With ωB97M-V//ωB97X-D3(BJ), we obtain for gaseous GaMe(SiMe3)⁻ (anion of: methyl(trimethylsilyl)gallium) a ground-state 2S + 1 value of 1. With ωB97M-V//PBE0-D3(BJ), we obtain for gaseous Co(nacnac)3 (nacnac: N,N'-dimethyl-2,4-pentanediiminato) a spin multiplicity of the lowest-energy spin state of 1.